Simulation summary

Calculations on the band of the Hf-O stretch of OH bonded to Hf (mixed with the motion of the slab's own bonds; the highest in wavenumber of 3 such; one mode per cell) at the reacting site before the step Hf-O-H* + GaMe3 → Hf-O-GaMe2* + CH4 (earlier: HfCl4 binds at O-H and loses Cl as HCl, then H2O replaces the grafted group's Cl with OH, releasing HCl (three times)) on hydroxylated α-cristobalite SiO2(101) (single silanols, 4.9 OH/nm²) (1.6 nm² cell) with DFT (PBEsol) (remark: not checked against measurements; less sure, as it couples to atoms that were held) yield an infrared intensity I_⊥ (per cell, field perpendicular to the surface plane) of 63 km/mol. Calculations on the band of the skeletal bend at C bonded to three C and N (mixed with the skeletal bend at Mo bonded to four N; rock of CH3 bonded to C; one mode per cell) at the reacting site after the step N-H* + Mo(NtBu)2(NMe2)2 → N-Mo(NtBu)2(NMe2)* + HNMe2 on β-Si3N4(0001) with 6.0 NH2 and 6.0 NH per nm² (1.5 nm² cell) with DFT (PBEsol) (remark: not checked against measurements; the product may have lower forms) yield an infrared intensity I_⊥ (per cell, field perpendicular to the surface plane) of 0.4 km/mol. With DFT (PBEsol), we obtain for the band of the symmetric Si-Cl stretch of Cl bonded to Si (mixed with the motion of the slab's own bonds; skeletal bend at Al bonded to six O; one mode per cell) at the reacting site after the step O-H* + Si(nPr)Cl3 → O-Si(nPr)Cl2* + HCl on (0001)-oriented α-Al2O3 with a hydroxylated surface (15.3 bridging OH sites/nm²) (1.4 nm² cell) (remark: not checked against measurements; the product may have lower forms; less sure, as it couples to atoms that were held) an infrared intensity I_⊥ (per cell, field perpendicular to the surface plane) of 0.0 km/mol. With rev-vdW-DF2, we obtain for the band of the skeletal bend at Si bonded to C, two O and Si (the 2nd highest in wavenumber of 3 such; one mode per cell) at the reacting site after the step Si-H* + SiPh(OMe)3 → Si-SiPh(OMe)2* + MeOH on H/Si(100)-(2×1) at 1 ML coverage (one H on each dimerized Si) (1.2 nm² cell) (remark: not checked against measurements; the product may have lower forms) an infrared intensity I_⊥ (per cell, field perpendicular to the surface plane) of 2.2 km/mol. With DFT (PBEsol), we obtain for the band of the bend of OH bonded to Hf and Mo (the higher in wavenumber of 2 such; one mode per cell) at the reacting site after the step O-MoF5* + H2O → O-MoF4(OH)* + HF (earlier: MoF6 binds at O-H and loses F as HF) on hydroxylated monoclinic HfO2(-111), with 2.3 terminal OH and 2.3 bridging OH per nm² (1.3 nm² cell) (remark: not checked against measurements; other bonds also changed, which the equation doesn't show; the product may have lower forms) an infrared intensity I_⊥ (per cell, field perpendicular to the surface plane) of 29 km/mol.